When a neutral Ge-site vacancy (site 2 of 7) in SnGe13 [Imm2] (28-atom cell) is calculated with BEEF-vdW, the electronic DOS in a window of about ±0.4 eV centered on the Fermi energy is 0.172 states/eV per atom.
We ran vdW-DF3-opt2 on neutral P on the Pd site (4-fold site) in La2Pd3AuP4 [P-4m2] (40-atom cell) and found that its electronic DOS in a window of about ±0.4 eV centered on the Fermi energy is 0.374 states/eV per atom.
We ran DFT-HSE06 on Ba at the Sr position in SrPdSn3 [I4mm] (1 in 5) and found that its electronic DOS in a window of about ±0.4 eV centered on the Fermi energy is 0.279 states/eV per atom.
When a neutral O interstitial defect in Ti10Si7 [P-31m] (34-atom cell) is calculated with DFT-PBEsol, the electronic DOS in a window of about ±0.4 eV centered on the Fermi energy is 0.621 states/eV per atom.
We ran DFT-PBEsol on Sc3Cu4Si2 [P-62m] and found that its electronic DOS in a window of about ±0.4 eV centered on the Fermi energy is 0.536 states/eV per atom.
When Zn substituting for Si (10-fold site) in W3Si4 [I4/mmm] (5% Zn) is calculated with DFT-HSE06, the electronic DOS in a window of about ±0.4 eV centered on the Fermi energy is 0.209 states/eV per atom.
We ran DFT-r2SCAN on Co at the Pt position (7-fold site) in SrPt3Si2 [P63/mmc] (1 in 18) (remark: doubtful) and found that its electronic DOS in a window of about ±0.4 eV centered on the Fermi energy is 0.422 states/eV per atom.
We ran DFT-HSE06 on a neutral Pt vacancy (4-fold site) in Ca2Pt3AlGe4 [P-4m2] (30-atom cell) and found that its electronic DOS in a window of about ±0.4 eV centered on the Fermi energy is 0.323 states/eV per atom.